DFT results

Q: What does B3LYP give for PtSSe₅Sn₂ (P3m1) (under 2 GPa pressure)?
A: The calculated band gap is 0.92 eV.

Q: What does HSEsol give for Ag₂AlLaMg (I4̄m2)?
A: The lowest optical phonon at the zone centre (negative if imaginary) is 83.44 cm⁻¹.

Task: estimate the DFT-LDA result for hexagonal tungsten mononitride (P6̄m2) (-1% (101̄0) biaxial strain).
Answer: calculated band gap 0.00 eV

Q: What does DFT (PBEsol) give for MgBe2ZnSeS3 (Cm)?
A: The bulk modulus is 76 GPa.

Q: What does DFT (PBEsol) give for CoPdSi₄ (R3̄m)?
A: The density of states within about 0.2 eV of the Fermi level is 0.176 states/eV per atom, the shear modulus (Hill average) is 51.13 GPa, the Young's modulus (Hill average) is 139.1 GPa, the elastic constant C11 is 245.6 GPa, the elastic constant C12 is 116.5 GPa and the elastic constant C13 is 130.8 GPa.

Q: What does r2SCAN meta-GGA give for Mg4ZrSnO8 (P2/m)?
A: The mean electronic relative permittivity is 3.452 and the long-wavelength refractive index (mean over directions) is 1.858.

Task: estimate the r2SCAN meta-GGA result for C₄HfNbSi₂ (P3m1) (-2.25% (0001) biaxial strain).
Answer: lowest optical phonon at the zone centre (negative if imaginary) 34.46 cm⁻¹

Task: estimate the HSE06 hybrid DFT result for BNiRh₂Sc (P4/mmm).
Answer: formation energy -0.90 eV per atom